Calculated properties

Q: What does HSE12s give for ordered In₀.₈Ga₀.₂Te(010) surface (Immm) (6.1 Å thick layer)?
A: The work function φ is 4.43 eV.

Q: What does HISS give for BaYPd₂Ga₂(112̄0) surface (P3̄m1) (4.5 Å thick layer)?
A: The work function φ is 3.42 eV.

Task: estimate the LDA result for CaRhSn₂(001) surface (Cmcm) (11.2 Å thick layer).
Answer: work function φ 4.02 eV

Task: estimate the BEEF-vdW result for RbCuCl₃(100) surface (I4/mcm) (14.1 Å thick layer).
Answer: work function φ 6.66 eV